Calculated properties

formula & space group & system & method & remark & result \\
\hline
first intermediate in the aqueous cleavage of the Zr-N bond of Zr(OH)3-NHZr(OH)3 (a cluster model of the oxidised surface of a nitride of Zr) by H2O2 (keeping its O-O bond) & - & 3 further explicit waters, etchant at 1 mol/L, a path on which the metal first binds the new group; at this point: with the bond whole and a new group other than water on the metal & ωB97M-V/SMD//B3LYP-D4 & - & Wiberg bond index of the Zr–N bond to the leaving group 0.39; q$_{IAO}$(central Zr) 1.70 e; net atomic charge of the leaving N from IAO population analysis -0.98 e \\
gaseous IrMeF3 & - & name: trifluoro(methyl)iridium & ωB97X-D3(BJ) & a ground state's spin is unsure & internuclear separation R(Ir–C) 2.032 Å; minimum Ir–F distance between central atom and ligand 1.844 Å; longest Ir(center)–F(ligand) distance 1.910 Å; smallest C–Ir–F bond angle 89 °; max. bond angle C-Ir-F 153 °; F-Ir-F bond angle (min.) 92 ° \\
MgSiO$_{3}$ in the amorphous state & - & reaction Si-O + H2O → Si-OH + H-O of one molecule with one Si-O bond, for one representative 1.62 Å Si–O bond, attacked Si coordinated by 4 O, leaving O by 2 Si, Si–O–Si angle 122° & PBE0-D3(BJ) on r2SCAN+rVV10 geometries & a learned potential made the glass; the highest of 2 saddles; the attacked bond doesn't fully break & calculated E$_{g}$ (Γ point, TS) 6.23 eV \\
interstitial carbon near the 4H-SiC(1$\bar{1}$00)/SiO$_{2}$ interface & - & in amorphous SiO$_{2}$, 5.7 Å from interface 1, coordinated by 1 O and 1 Si in charge state +2 and by 1 O and 2 Si in charge state -2 & TASK & one site in one model; includes a wider rearrangement of the stack; the same calculation in HSE06 missed its lab check & effective correlation energy U_eff at charge state +1 0.21 eV; effective correlation energy U_eff at charge state 0 2.57 eV \\
Sn on P's site in free-standing monolayer phosphorene & - & - & HSE & - & highest thermodynamically stable charge state 0.00 e; most negative stable charge state -1 e \\
N solute at the Σ19 (116)/[1$\bar{1}$0] symmetrical tilt grain boundary of bcc Mo & - & A = 0.61 nm² per solute & GGA-PBEsol & the same calculation in r2SCAN missed its lab check & impurity segregation energy at the preferred site with respect to an interstitial position in bulk Mo (negative = exothermic) -2.12 eV \\
Nb$_3$Al & Pm-3n, #223 & Cl-for-Al substitution & r²SCAN & the lattice has imaginary phonons in one or more functionals; may depend on the cell's size & Ω$_{rel}$ (supercell size: 216 sites) 3.8 Å^3; distance from the point-defect atom to the closest niobium atom 2.49 Å; off-center displacement of the Cl defect atom 0.63 Å; Bader net charge of the chlorine atom forming the defect -0.96 e \\
transition structure for formation of WClF$_{5}$ and Al(CH$_{3}$)$_{2}$F via gas-phase ligand exchange of WF$_{6}$ with Al(CH$_{3}$)$_{2}$Cl & - & 2-step reaction in the singlet state, step 2 & ωB97X-V & - & imaginary frequency magnitude 104 cm-1; net charge of the first reactant fragment from Hirshfeld population analysis -0.12 e \\
gas-phase dissociation ScCl2(NHMe) → ScCl(NHMe) + Cl & - & - & B2GP-PLYP-D3(BJ)//ωB97X-D3(BJ) & not checked against measurements & bond cleavage energy at 0 K 5.41 eV \\
OH adsorbed on hydroxylated bixbyite In2O3(111), with 3.4 bridging OH per nm² & - & molecularly adsorbed at 0.56 per nm² & ωB97M-V//r2SCAN+rVV10 & not checked against measurements; a bond of the surface opens & energy of adsorption, negative when adsorption is favorable -0.91 eV \\
layered hexagonal Al$_{0.67}$Sc$_{0.33}$N doped with 4.17 cat% Y, held flat & - & fully relaxed, single Al$_{30}$Sc$_{16}$Y$_{2}$N$_{48}$ SQS & r²SCAN & not checked against measurements & a lattice parameter 3.460 Å; lattice constant c 4.342 Å \\
rhodium aluminide & Pm$\bar{3}$m, No. 221 & freestanding (110) thin film (t = 4 nm), 19-atomic-layer-thick film & r²SCAN & - & separation of atomic planes 1 and 2 from the top after relaxation 2.109 Å; separation of atomic planes 2 and 3 from the top after relaxation 2.100 Å; separation of atomic planes 3 and 4 from the top after relaxation 2.103 Å \\
the aqueous cleavage of the Si-N bond of SiF3-NHSiH3 (a cluster model of silicon nitride) by H2PO4⁻ & - & 3 further explicit waters, etchant at 1 mol/L, associative path & B3LYP-D4/C-PCM & this method missed its lab check; ωB97M-V's Si-N barriers are far below those from measured etch rates & free energy rise between the two structures that determine the ωB97M-V barrier (25 °C) 31.4 kJ mol⁻¹ \\
polar Pca2₁ phase of ZrO$_{2}$ with 9.38 cat.% Ni and compensating vacancies on 4.69% of O sites & - & 0 GPa, one Zr$_{29}$Ni$_{3}$O$_{61}$ quasirandom supercell, spatially uniform +P to −P switching, cross-plane oxygen motion through Pbcm & GGA-PBEsol & the same calculation in r2SCAN+rVV10 missed its lab check; real films switch at far lower fields & intrinsic switching field from the maximum slope of the energy path, forward 15.0 MV/cm; backward-switching intrinsic E$_{c}$, from the steepest gradient of the energy–polarization path 10.8 MV/cm \\
tetragonal lead titanate & - & $\mathrm{Al_{i}}$ defect & HSE & this charge state isn't settled & nearest-neighbor Al-O distance (charge state +3) 1.79 Å; nearest-neighbor Al-O distance (charge state +2) 1.79 Å \\
interstitial N$_{2}$ molecule in amorphous In-Ga-Zn oxide (In:Ga:Zn = 2:3:1) & - & next to a void, where at charge 0 it settles as molecular N$_{2}$, one N forming a 2.53 Å bond to In and the other lacking metal bonds, Fermi level at the bottom of the conduction band, N$_{2}$ gas as the reference state & HSE & a learned potential made the glass; not checked against measurements; without dispersion; one site in one model & E^f (q = 0) 1.63 eV \\
an extra Zn atom in hydrogenated amorphous silicon carbide (SiC:H) with 42% H & - & charge 0, mean over cells' lowest sites & DD-PBE0 on r2SCAN geometries & not checked against measurements; the glass is a bond-switching model & solution energy referenced to the isolated Zn atom 0.19 eV \\
a-Si$_{3}$N$_{4}$ with an areal density of 4.3 per nm² for NH$_{2}$ and 4.3 per nm² for NH & - & MoCl5 adsorbed on a full inhibitor layer of trichloro(propyl)silane (bound by Si(nPr)Cl3 + H* → SiC3H7Cl2* + HCl; 2.6 per nm²), less one molecule per cell,, 1.16 nm² periodic slab model & optB88-vdW//r2SCAN+rVV10 & not checked against measurements; one patch of a glass that a learned potential made; the slab has a lower form & molecular adsorption energy (negative if bound) -0.82 eV \\
initially clean W(110) after adsorption of 28.3 H atoms per nm² & - & reaction 1/2 H2(g) → H(surface), in-plane supercell area: 0.85 nm2 & RPBE//r2SCAN+rVV10 & r2SCAN+rVV10 missed its lab check & average ΔE of reaction over the coverage range from zero to the present coverage -0.20 eV; ΔE$_{r}$ averaged over the coverage interval starting at 21.2 nm⁻² and ending at this coverage 0.36 eV \\
aqueous-phase [Ag(HSO$_{4}$)(H$_{2}$O)$_{3}$] & - & roughly tetrahedral, singlet, ligand bound by 1 sulfuryl O, protonated at sulfuryl O; ligand, in any protonation state: sulfate & B3LYP-D4/C-PCM with no outer waters & - & bond distance d(O–H) for the H with the most positive atomic charge 0.971 Å; zero-point vibrational energy 263.9 kJ mol⁻¹; coordination number of silver 4 \\
water-solvated In(OH)$_{2}$(H$_{2}$O)-OZn(OH)(H$_{2}$O)$_{2}$ & - & before any attack on the bond shown by the dash, its lowest tautomer has a proton moved & B3LYP-D4/C-PCM & - & In(central)–O(leaving) bond length 2.133 Å \\
H-passivated 4H-SiC(000$\bar{1}$) surface with bilayer steps & - & reaction SiH4(g) + H* → SiH3* + H2(g) (exchange with a surface group; the molecule's Si atom gives one of its own H atoms to the leaving group, and takes the surface's) at a surface Si atom at a step's edge, 2.62 nm² simulation cell & transition-state theory on rev-vdW-DF2//r2SCAN+rVV10 & not checked against measurements & log₁₀ of the rate of crossing the barrier from the gas, per free site, in s⁻¹, at p = 1 Torr and T = 1100 °C -1.8; log₁₀ of the rate of crossing the barrier from the gas, per free site, in s⁻¹, at p = 1 Torr and T = 1350 °C -0.5; log₁₀ of the rate of crossing the barrier from the gas, per free site, in s⁻¹, at p = 1 Torr and T = 1600 °C 0.4 \\
hydroxylated ($\bar{1}$11) surface of monoclinic HfO$_{2}$ with 2.3 terminal and 2.3 bridging OH groups per nm² & - & C atom (bonded to O and 2 C, and to O of the surface) of intact adsorbed acetylacetone (enol), areal coverage of 0.76 per square nanometer & r2SCAN ΔSCF on r2SCAN+rVV10 geometries & its lab check passed, but had no case like this; at best metastable, as a reacted form is lower; a bond of the surface opens & binding energy E$_{b}$ of the carbon 1s level with respect to the vacuum level of the surface without adsorbates (calibrated to one measured line) 292.81 eV \\
amorphous-phase Ru$_{65}$C$_{35}$ & - & from a melt-quench simulation & LDA on PBEsol geometries & some light atoms bonded to each other; not fully relaxed; a learned potential made the glass & total DOS per atom at the Fermi energy 0.76 states/(eV atom) \\